Computed values

According to PBE, orthorhombic Er3Cu4Si4 (Immm) has a ρ_calc of 7.91 g cm⁻³ and a density of states at the Fermi energy of 0.22 per eV per atom.